* SnGeO₄ (P2/c), neutral V(Sn) defect, 24-atom host supercell: r2SCAN+D3(BJ)-ATM M_tot per cell 4 μB, highest spin moment of any atom 0.702 μB
* MgHfN2 (I-42d), Ga substituting for Hf, 1 in 8: PBE M_tot per cell 0.998 μB, highest spin moment of any atom 0.119 μB
* CoMgGeO₄ (Imma), Sn(Ge) defect, on 1 of 4 sublattice sites: PBE+U M_tot per cell 0.000 μB, highest spin moment of any atom 2.729 μB
* In3GaSe2S2 (P3m1), Sn substituting for In (next to 1 In and 3 S), 1 in 12: HSE03 (remark: doubtful) M_tot per cell 0.496 μB, highest spin moment of any atom 0.056 μB